DFT results

Task: estimate the DFT-PBEsol result for MgCdZnS3 in Cm.
Answer: E$_{f}$ -0.96 eV/atom